Within GFN1-xTB (tight binding), GaB$_{5}$P$_{6}$ in P3m1, no. 156 (+1.5% biaxial strain parallel to (10$\bar{1}$0)) is found to have an energy relative to the unstrained cell of 6.095 meV/atom and a mean in-plane stress, positive in tension of 4.432 GPa. Within SevenNet-0 (machine-learned potential), Pt$_{7}$In$_{3}$ in C2/m, no. 12 (uniaxial strain ε = +0.8% along [010]) is found to have an energy relative to the unstrained cell of 0.220 meV/atom and a uniaxial stress, positive in tension of 0.504 GPa. Within PET-OMat-S (machine-learned potential), cubic perovskite SrFeO3 in Pm-3m (+2% biaxial strain in the (001) plane) is found to have an energy relative to the unstrained cell of 7.203 meV/atom and a mean in-plane stress, positive in tension of 4.658 GPa. Within MACE-MPA-0 (machine-learned potential), L12 CrPd$_{3}$ (ε$_{biax}$ = +1.6% in the (001) plane, all other strains zero) is found to have an energy relative to the unstrained cell of 7.693 meV/atom and a mean in-plane stress, positive in tension of 4.860 GPa. In2GaBNP3 in P1 (-1% biaxial strain in the (010) plane) was studied in PBEsol, where its energy relative to the unstrained cell equals 2.195 meV/atom and its mean in-plane stress, positive in tension equals -1.965 GPa. lithium trisilicate (Li$_{2}$Si$_{3}$O$_{7}$) in Pbcm, no. 57 (uniaxial strain ε = -1.6% along [100]) was studied in rigid-ion Morse (force field), where its energy relative to the unstrained cell equals 0.776 meV/atom and its uniaxial stress, positive in tension equals -1.264 GPa. Bi$_{2}$Se$_{2}$Te in R3m, no. 160 (+3% biaxial strain parallel to (0001)) was studied in r2SCAN+D3(BJ), where its energy relative to the unstrained cell equals 13.23 meV/atom and its mean in-plane stress, positive in tension equals 2.240 GPa. ordered Si$_{0.5}$Sn$_{0.5}$ in P$\bar{3}$m1, no. 164 (+2% strain along the [11$\bar{2}$0] axis, no transverse cell relaxation) was studied in SG4, where its energy relative to the unstrained cell equals 3.701 meV/atom and its uniaxial stress, positive in tension equals 2.133 GPa. Within EAM (force field), Fe$_{2}$Pt$_{5}$Ni$_{3}$ in C2/m, no. 12 (uniaxial strain ε = +1% along [010]) is found to have an energy relative to the unstrained cell of 0.294 meV/atom and a uniaxial stress, positive in tension of 0.737 GPa. Within PBEsol, scheelite-type scandium vanadate in I4$_{1}$/a, no. 88 (+0.5% biaxial strain parallel to (001)) is found to have an energy relative to the unstrained cell of 0.485 meV/atom and a mean in-plane stress, positive in tension of 1.672 GPa. Within PET-OMat-S (machine-learned potential), LaY2Co2B2O3 in I4/mmm (-0.5% biaxial strain in the (001) plane) is found to have an energy relative to the unstrained cell of 0.536 meV/atom and a mean in-plane stress, positive in tension of -1.364 GPa. cesium indium iodide (CsInI3) in R-3 (under biaxial strain of -0.75% in the (0001) plane) was studied in PBEsol, where its energy relative to the unstrained cell equals 0.457 meV/atom and its mean in-plane stress, positive in tension equals -0.198 GPa.